Calculated properties

- Sc2Al3AgSe8 in Imm2, #44: SCAN+rVV10 formation energy from the elements -1.17 eV/atom
- Ta3Mo5 in P4mm, #99: EAM (force field) K0 230 GPa
- Sr2CdMoO6 in I4/m, #87: r²SCAN+D3(BJ) calculated lowest direct bandgap 2.669 eV
- In4PAsSb2 in Pmm2, #25, -0.5% biaxial strain parallel to (001): r²SCAN longest center-to-vertex distance in the As coordination polyhedron 2.667 Å, out-of-plane strain ε⊥ for the (001) orientation 0.553 %